Mo$_{3}$SnS$_{7}$Te (P3m1, no. 156) / rVV10 / DOS within ~0.4 eV of E$_{F}$ 0.116 states/eV per atom
Ta$_{2}$FeCoPt$_{4}$ (Cmmm, no. 65) / PET-OMat-S (machine-learned potential) / bulk modulus B 216 GPa
Ba$_{2}$GeS$_{2}$Se$_{2}$ (P2$_{1}$/m, no. 11) / BEEF-vdW / volume 30.8 Å³ per atom
Ag5Cu3 (P4/mmm) / EAM (force field) / isotropic shear modulus μ (Hill approximation) 29.71 GPa / Young's modulus (Voigt–Reuss–Hill average) 82.09 GPa / C$_{11}$ 152.3 GPa / C$_{12}$ 81.91 GPa / C$_{13}$ 111.5 GPa / C$_{33}$ 126.7 GPa